According to RPBE//rev-vdW-DF2, the PhEt-covered ruthenium (0001) surface (1.02 nm² cell, PhEt: ethylbenzene) (remark: not checked against measurements; a forced packing, past saturation) has a mean adsorption energy per adsorbate at 3.9 per nm² (negative values mean binding) of 1.32 eV.
According to r2SCAN+rVV10//rev-vdW-DF2, Mo(111) slab with an AlF adsorbate layer (A = 1.2 nm²) (remark: not checked against measurements; at best metastable in rev-vdW-DF2) has a mean adsorption energy per adsorbate at 12.5 per nm² (negative values mean binding) of -3.53 eV.
According to rev-vdW-DF2, Ir(111) slab with a N(CH$_3$)$_3$ adsorbate layer (A = 1.03 nm²) has a mean adsorption energy per adsorbate at 1.0 per nm² (negative values mean binding) of -1.42 eV, a mean adsorption energy per adsorbate at 1.9 per nm² (negative values mean binding) of -1.19 eV, a mean adsorption energy per adsorbate at 2.9 per nm² (negative values mean binding) of -0.98 eV and a mean adsorption energy per adsorbate at 3.9 per nm² (negative values mean binding) of -0.77 eV.
According to optB88-vdW//rev-vdW-DF2, an adlayer of NO on Rh(211) (1.07 nm² cell) has a mean adsorption energy per adsorbate at 13.1 per nm² (negative values mean binding) of -2.21 eV, a mean adsorption energy per adsorbate at 14.1 per nm² (negative values mean binding) of -2.10 eV and a mean adsorption energy per adsorbate at 16.9 per nm² (negative values mean binding) of -1.68 eV.